Simulation summary

rhombohedral Br6 Li2 P1 Rb1 (R$\bar{3}$, rhombohedral); r²SCAN; formation energy from the elements: -1.3 eV atom⁻¹
CaSb (P63/mmc); BLYP; formation energy from the elements: -1.0 eV atom⁻¹
TaCr2S6 (C2/m); r2SCAN-L (remark: doubtful: it includes the strain energy of another functional's geometry); formation energy from the elements: -0.9 eV atom⁻¹
monoclinic Cl4 Li1 Mg1 Na1 (P2/m, monoclinic); SCAN+rVV10; formation energy from the elements: -2.2 eV atom⁻¹
tetragonal Be2 Hg2 S5 Zn1 (I$\bar{4}$m2, tetragonal); r²SCAN; formation energy from the elements: -0.7 eV atom⁻¹
MgZnTh2N4 (Pmm2); r²SCAN; formation energy from the elements: -1.2 eV atom⁻¹
tetragonal Ba1 Sb1 Sr1 (P4/nmm, tetragonal); DFT-LDA (remark: doubtful: it includes the strain energy of another functional's geometry); formation energy from the elements: -0.8 eV atom⁻¹
cubic Ba6 Hf1 O8 (Fm$\bar{3}$m, cubic); r2SCAN+rVV10; formation energy from the elements: -3.1 eV atom⁻¹
HfZrMoPd (P4mm); WC (remark: doubtful: it includes the strain energy of another functional's geometry); formation energy from the elements: -0.4 eV atom⁻¹
tetragonal B1 Ba1 Ir2 P1 (I4mm, tetragonal); DFT-LDA; formation energy from the elements: -0.7 eV atom⁻¹
trigonal Al3 Cu2 Ta3 (P3m1, trigonal); vdW-DF (remark: doubtful: it includes the strain energy of another functional's geometry); formation energy from the elements: 0.0 eV atom⁻¹
tetragonal Al2 Pt4 Sc1 Ti1 (P4/mmm, tetragonal); BLYP; formation energy from the elements: -1.1 eV atom⁻¹
monoclinic Al4 As1 In1 P1 Sb3 (Cm, monoclinic); DFT-LDA (remark: doubtful: it includes the strain energy of another functional's geometry); formation energy from the elements: -0.2 eV atom⁻¹
triclinic Al1 Ga1 S1 Se1 Te1 (P1, triclinic); DFT-LDA; formation energy from the elements: -0.7 eV atom⁻¹
MoCo (Pmma); GGA-PBEsol; formation energy from the elements: 0.0 eV atom⁻¹
Zr2PdNi3Al2 (P3m1); OFR2; formation energy from the elements: -0.7 eV atom⁻¹
tetragonal Ba1 Bi2 Na2 Sr1 (P$\bar{4}$m2, tetragonal); r²SCAN; formation energy from the elements: -0.9 eV atom⁻¹
YIrAl (P-62m); HSE; formation energy from the elements: -1.0 eV atom⁻¹
Ru5Ge2Si3 (P4/mmm); GGA-PBEsol; formation energy from the elements: -0.5 eV atom⁻¹
tetragonal Au2 Ba1 Ga2 (I4/mmm, tetragonal); vdW-DF-C09; formation energy from the elements: -0.6 eV atom⁻¹
tetragonal Cs1 H2 K1 Pd1 (I4mm, tetragonal); DFT-LDA; formation energy from the elements: -0.3 eV atom⁻¹
tetragonal P2 Ru2 Y1 (I4/mmm, tetragonal); GGA-PBEsol; formation energy from the elements: -1.1 eV atom⁻¹
CuAgPb2N2O2 (Pm); GGA-PBEsol; formation energy from the elements: 0.2 eV atom⁻¹
GaAl2As3 (Pmn21); r²SCAN; formation energy from the elements: -0.6 eV atom⁻¹